We ran LAK on r²SCAN geometries on an In atom (neighbours O at 2.04, 2.11, 2.20 and 2.27 Å; nearest metal In at 3.09 Å; 2.08 Å from the defect) with the most spin in its sphere at an O vacancy (charge +1; the missing O was bonded to 3 In; nearest metals In at 2.1 Å, In at 2.2 Å, In at 2.3 Å, Zn at 2.9 Å and Ga at 3.4 Å) in a-InGaZnO4 (cooling rate 3 K/ps) (remark: a learned potential made the glass; this form is never the stable one in HSE06) and found that its s contribution to the local spin moment in the PAW sphere is 0.086 electrons, its atomic p spin population (PAW sphere) is 0.049 electrons and its d-projected spin population within the atomic PAW sphere is 0.004 electrons.
When the reaction BCl3(g) + H* → BCl2* + HCl(g) (exchange with a surface group; the two bonds swap partners) at a surface Si atom on H-covered Si(110) (1.25 nm² cell) is calculated with HSE06-D3(BJ)//r²SCAN+rVV10 (remark: not checked against measurements), the adsorption energy of the reactant before it reacts (negative values mean binding) is -0.36 eV, the energy of reaction between isolated reactants and isolated products is 0.69 eV, the energy of the adsorbed products relative to the separated reactants, before desorption is 0.51 eV and the energy of desorption of the gaseous product is 0.19 eV.
When Mn(C3H4N2)(OH)(H2O)4⁺ (aq) (distorted octahedral, sextet, ligand bound by 1 ring N, protonated at ring N; ligand, in any protonation state: imidazole) is calculated with ωB97M-V/SMD//B3LYP-D4 with no outer waters, the Mn IAO atomic charge is 1.43 e, the intrinsic atomic orbital charge on the imidazole ligand is 0.13 e, the IAO charge on the hydroxide ligand is -0.73 e, the mean net charge per inner-sphere water molecule in the intrinsic atomic orbital basis is 0.04 e, the intrinsic atomic orbital (IAO) charge of the most positive hydrogen is 0.433 e and the unpaired spin population on the Mn atom is 4.80.
When the polar dissociation of an isolated SbH2(NH2) molecule to SbH2⁺ and NH2⁻ by electron impact is calculated with B2GP-PLYP-D3(BJ)//ωB97X-D3(BJ) (remark: not checked against measurements), the 0 K thermochemical limit for the reaction is 10.48 eV.
When a neutral C atom on N's site in bare InN(0001)-2×2 surface with In adatoms (periodic surface cell, 1.30 nm²) is calculated with r²SCAN+rVV10 (remark: the polar slab has an unscreened field), the Bader charge of the C atom (in the second atomic layer) is -1.42 e and the Bader charge of the C atom (in the sixth atomic layer) is -1.51 e.
When rutile TiO2 with 1 Ca for Ti and 2 interstitial H in 16 formula units (lowest arrangement found, stress-free, space group P1, the ideal rutile cell's axes a ≤ b, single domain at 0 K and fixed strain) is calculated with r²SCAN+rVV10 with PBEsol's Born charges and ε∞ (remark: this method missed its lab check; the rutile cell can't hold a distortion that may lower it; undoped rutile TiO2 comes out much too soft), the average static dielectric constant is 122, the static dielectric constant along a is 108, the static dielectric tensor component εbb is 98.2 and the static εr along c is 158.
When an O atom (bonded to 3 Ga; 3.15 Å from the defect) at an O vacancy (charge 0; the missing O was bonded to 2 Ga and 2 Zn; nearest metals Ga at 1.4 Å, Ga at 1.6 Å, Zn at 2.3 Å, Zn at 2.8 Å and Zn at 2.9 Å) in amorphous Ga-Zn oxide (Ga:Zn = 1:1) is calculated with HSE06 on r²SCAN geometries (remark: such values missed their lab check; a learned potential made the glass), the C_Q(¹⁷O) is 5.57 MHz.
We ran rev-vdW-DF2 on Sb in place of one Si atom in the top plane of the Ru/Si-terminated CsCl-type RuSi(110) surface (relaxed Sb position: off-site) (remark: this method missed its lab check on pure metals) and found that its formation energy of substitutional Sb at the Si site relative to SbH3(g) − 3/2 H2(g) and Si(s) is -1.78 eV and its solute segregation energy (zero at the corresponding site 4.2 Å deep, negative where this site is more stable) is -2.80 eV.
When the gas-phase dissociation HfF(NH2)⁻ → Hf(NH2) + F⁻ is calculated with ωB97M-V//ωB97X-D3(BJ) (remark: not checked against measurements), the fragmentation energy at 0 K is 3.85 eV.
We ran r²SCAN with half a core hole on the O atom (of those within 4 Å) whose 1s level changes most at an O vacancy (charge +2) in amorphous indium gallium zinc oxide with an atomic ratio of In:Ga:Zn = 1:3:2 (remark: such values missed their lab check; a learned potential made the glass; some sites include a lasting rearrangement of the glass) and found that its 3-site average of the K-shell photoabsorption threshold Eth of O in a coordination environment of 1 In, 2 Ga and 1 Zn (0.25 Mb crossing, 1 eV smearing, calibrated to the experimental ZnO peak position) is 532.37 eV, its spectral center of mass of the oxygen K-edge XAS within 528–548 eV, after 1 eV broadening and alignment to the measured ZnO peak, mean over 16 sites is 538.88 eV, its O K-edge XANES centroid energy (min. of 16 sites, range 528–548 eV, broadening 1 eV, calibrated to the expt. ZnO peak) is 538.44 eV, its normalized first moment of the O K-edge XAS over 528–548 eV (1 eV broadening, energy axis aligned to the experimental ZnO peak, highest of 16 sites) is 539.35 eV, its 1σ width of the distribution of O K-edge spectral centroids over 16 absorbing sites is 0.27 eV and its O K-edge XAS centroid (528–548 eV, 1 eV broadening, calibrated to the measured ZnO peak), averaged over the 5 sites bonded to 2 Ga and 1 Zn is 538.90 eV.
We ran PBE0-D3(BJ) on the gas-phase reaction SiF3 → SiF2 + F and found that its DH_298 (bond dissociation enthalpy) is 438.4 kJ/mol and its reaction entropy change at 298 K, 1 bar is 133 J/(mol K).
When a C_Y center in rhombohedral yttrium oxide fluoride is calculated with r²SCAN with HSE06 band edges (remark: a charge may not be stable; the host's gap may be too narrow; this method missed its lab check), the ε(−1/−2) − Ev is 5.14 eV and the Ec − ε(−1/−2) is 1.50 eV.
When the gas-phase dissociative ionization e⁻ + Ir(CO)(CNMe) → Ir(CO)⁺ + CNMe + 2 e⁻ (CNMe: methyl isocyanide) is calculated with B2GP-PLYP-D3(BJ)//ωB97X-D3(BJ) (remark: not checked against measurements), the 0 K thermochemical limit for the reaction is 11.20 eV.
When dicobalt hexacarbonyl tert-butylacetylene adsorbed on hydroxylated anatase TiO2(001), with 4.7 terminal OH per nm² (molecular adsorption, coverage 0.78 nm⁻²) is calculated with r²SCAN+rVV10 (remark: the real surface's reconstruction is left out), the adsorption-induced deformation energy of the surface is 0.07 eV, the energy cost of distorting the adsorbate from its free geometry to its adsorbed geometry is 0.03 eV, the interaction term of the adsorption energy, with adsorbate and surface in their deformed geometries is -1.15 eV and the ΔEc,nl on adsorption (nonlocal dispersion term) is -0.70 eV.
We ran transition-state theory on optB88-vdW//r²SCAN+rVV10 on HCOOH adsorbed on clean W(110) (1.13 nm² slab cell, gas phase at 10 Pa) (remark: not checked against measurements) and found that its log10 of the equilibrium fractional coverage by the intact molecule at 250 °C, ignoring reactions is 0.0.
When NiAl-on-NiAl(110) ALD (thermal, Al/Ni-terminated starting surface, CpNiNO → AlH(CH3)2) (doses: 10 Pa for 2 s then 100 Pa for 10 s, with 5 s purges) is calculated with a mean-field microkinetic model on RPBE//rev-vdW-DF2 (worse than guessing on published processes) (remark: this model missed its lab check; the model has no sink for the precursor's carbon, so any that stays limits growth; saturation is unsure, as dense layers rebuild the surface; the cycles deposit an excess of the co-reactant's metal, with solid Al2O3 favoured; the co-reactant alone keeps depositing its own metal), the net growth per cycle (GPC) of Al at 400 °C is 5.1 atoms/nm² and the net growth per cycle (GPC) of Ni at 400 °C is 0.059 atoms/nm².
When a free-standing (-111) film of 6 cation layers cut from monoclinic (P21/c) ZrO2 (bare, doped with 2 La for Zr and 1 O vacancy per 44 Å² cell, dopants in the outermost cation layer) is calculated with r²SCAN+rVV10 (remark: not checked against measurements; the k-mesh can miss a band edge), the ionisation potential of the dopant-side surface is 5.35 eV, the ionisation potential of the surface furthest from the dopants is 6.85 eV, the surface electron affinity on the side of the slab closer to the dopants is 1.46 eV, the depth of the conduction band minimum below the vacuum level of the far face is 2.96 eV and the calculated bandgap energy (counting any surface states) is 3.89 eV.
When the Co(CO) + NO dissociation channel of the isolated Co(CO)(NO) molecule is calculated with PBE0-D3(BJ)//ωB97X-D3(BJ) (remark: not checked against measurements), the bond dissociation energy (BDE) at 0 K is 2.17 eV.
When Si (Fd-3m) with B on 1.85% of the Si sites (9.2×10²⁰ cm⁻³) (periodic array of neutral dopants, at the undoped r2SCAN lattice, no spin-orbit coupling) is calculated with LAK on r²SCAN geometries (remark: not checked against measurements), the hole–dopant coupling strength (RMS matrix element × cell volume, Δk = 0.67 Å⁻¹, 0.38 eV from the VBM) is 12 eV Å³.
When a surface O atom (bonded to H and Si, and to Ge of the adsorbate; donating an H bond to O; level with the adsorbate-free surface's top heavy atom) beside intact adsorbed GeF4 on α-cristobalite SiO2(101) with 4.9 single silanols per nm² (coverage 0.61 per nm²) is calculated with r²SCAN ΔSCF on r²SCAN+rVV10 geometries (remark: its lab check passed, but had no case like this; at best metastable, as a reacted form is lower), the O 1s XPS binding energy referred to the vacuum level of the surface before adsorption and calibrated to a single measured peak is 539.58 eV, the O 1s relative binding energy (substrate line set to zero) is 1.61 eV, the initial-state contribution to the O 1s core-level shift relative to the substrate peak is 1.35 eV and the final-state (screening) contribution to the O 1s binding energy shift from the substrate line is 0.26 eV.
When a V_Sn center in tetragonal rutile tin(IV) oxide (defect charge -3, electron spin 1/2, point symmetry ~C1) is calculated with HSE06, the total spin-up minus spin-down population of the O atoms is 1.01 electrons and the total spin-up minus spin-down population of the Sn atoms is -0.01 electrons.
We ran ωB97M-V/C-PCM//B3LYP-D4 on the aqueous cleavage of the Ge-Ge bond of GeH3-GeH3 (a cluster model of germanium) by water (3 additional explicit water molecules, pure water, direct pathway without an adduct, not the lowest path found) (remark: this method missed its lab check; ωB97M-V's barriers for Ge and SiGe are far above those from measured etch rates) and found that its activation free energy at 25 °C (largest rise from the reactants or any earlier minimum) is 181.3 kJ/mol.
When the gas-phase reaction SiCpF3 → SiCpF2 + F is calculated with a collision-limit estimate on ωB97M-V//PBE0-D3(BJ) (remark: not checked against measurements), the upper bound on log10(k∞/s⁻¹) at 200 °C is -57.1, the upper bound on log10(k∞/s⁻¹) at 300 °C is -44.1 and the upper bound on log10(k∞/s⁻¹) at 400 °C is -34.9.
We ran CCSD(T)//ωB97X-D3(BJ) on the gas-phase dissociation RuF4 → RuF3 + F (remark: not checked against measurements) and found that its bond dissociation energy (BDE) at 0 K is 3.50 eV.
When a two-atom system of uncharged I and Lu in free space (for the lowest-energy unrestricted determinant found) is calculated with scalar-relativistic ωB97M-V (remark: unlike r2SCAN's), the Nα − Nβ at R = 0.4 Å is 2, the Nα − Nβ at R = 1 Å is 0.00, the Nα − Nβ at R = 1.2 Å is 2, the Nα − Nβ at R = 1.3 Å is 2 and the Nα − Nβ at R = 1.6 Å is 0.00.
When Ru/Ru(0001), single adatom at a B-type step is calculated with transition-state theory on RPBE with PBEsol's prefactor (remark: the same calculation in r2SCAN+rVV10 missed its lab check on barriers; functionals disagree on its spin; the prefactor is assumed, and may be tenfold off), the interlayer mass-transport rate per path, exchange mechanism, downward, at 25 °C is 900 s⁻¹, the interlayer mass-transport rate per path, exchange mechanism, downward, at 100 °C is 76000 s⁻¹, the interlayer mass-transport rate per path, exchange mechanism, downward, at 250 °C is 1.2e+07 s⁻¹ and the interlayer mass-transport rate per path, exchange mechanism, downward, at 400 °C is 2e+08 s⁻¹.
When a full inhibitor layer of pyridine (bound by pyridine → pyridine*) on amorphous Ta2O5 with 4.7 OH per nm² (1.27 nm² cell, 1.6 molecules per nm²) is calculated with ωB97M-V//r²SCAN+rVV10 (remark: r2SCAN+rVV10 missed its lab check on layers' densities and losses; one more molecule would fit; one patch of a glass that a learned potential made; the slab has a lower form), the average energy change of the reaction per molecule is -1.46 eV and the reaction energy for reinstating the most weakly bound molecule in the layer is -1.37 eV.
When the gas-phase dissociative electron attachment e⁻ + InH(NH3) → InH⁻ + NH3 is calculated with CCSD(T)//ωB97X-D3(BJ) (remark: not checked against measurements), the 0 K thermochemical limit for the reaction is 0.05 eV.
We ran LAK on r²SCAN geometries on a Zn atom (bonded to 4 O; 3.25 Å from the defect) at an O vacancy holding one H (charge +1; as H on metal; the missing O was bonded to 2 In, 1 Ga and 1 Zn; nearest metals In at 1.8 Å, Zn at 2.2 Å, Ga at 2.2 Å, In at 2.5 Å and Zn at 3.4 Å) in amorphous indium gallium zinc oxide with an atomic ratio of In:Ga:Zn = 1:3:6 (remark: such values missed their lab check; a learned potential made the glass; includes a lasting rearrangement of the glass) and found that its QCC C_Q for Zn-67 is 23.1 MHz.
When the ligand transfer F* + HBr → Br* + HF, which hands Br to a top Al atom (originally bonded to 3 O and 3 F) on F-terminated α-Al2O3(0001) (15.3 F/nm²) (1.37 nm^2 surface supercell) is calculated with ωB97M-V//r²SCAN+rVV10 (remark: r2SCAN+rVV10 missed its lab check on barriers; a lower path may exist), the activation energy Ea, referenced to the adsorbed state is 3.49 eV, the transition-state energy relative to the separated reactants is 3.34 eV, the Ea,rev (from an intermediate) is 2.15 eV and the Ea,overall (largest rise from any state to a later one, incl. desorption) is 3.49 eV.
We ran r²SCAN-D4//PBE0-D3(BJ) on the gas-phase reaction Rh(acac)(cod) + NH3 → Rh(NH2)(cod) + Hacac (acac: acetylacetonato, cod: 1,5-cyclooctadiene) (remark: not checked against measurements) and found that its reaction enthalpy at 298 K is 176.3 kJ/mol.
We ran r²SCAN+rVV10 on an unsupported (111) nanosheet comprising 5 cationic layers of m-ZrO2 (P21/c) (5 H2O(ads) per side per cell, cell area 49 Å²) (remark: not checked against measurements) and found that its surface relaxation of the metal-layer spacing d_1,2 compared with the bulk crystal (first layer outermost, mean of both surfaces) is 0.1 % and its surface relaxation of the metal-layer spacing d_2,3 compared with the bulk crystal (first layer outermost, mean of both surfaces) is 0.2 %.